DFT results

crystal & space group & functional & remark & result \\
\hline
K$_3$O$_8$P$_2$Tb & P2$_1$/m & G0W0@r²SCAN & 4f levels left out & calculated direct–fundamental quasiparticle gap difference (G₀W₀, electron–hole interaction neglected) 0.06 eV \\
ClMoS & P2$_1$/m & r²SCAN+rVV10 & - & maximum local moment m$_{max}$ 1.65 μ_B; saturation magnetisation μ_0M_s 0.00 T; energetic preference for ferromagnetism over the lowest-lying alternative ordering -153 meV per magnetic atom \\